{"formula": "Al2Co2Fe4TiSi3", "sg": "P-3m1, no. 164", "xc": "DFT-r2SCAN", "density [g/cm³]": 6.73, "decomposition energy ΔE_d (compound minus competing phases) [meV atom⁻¹]": 27, "cohesive energy of the solid [eV atom⁻¹]": 4.93, "DOS at E_F [per eV per atom]": 0.10}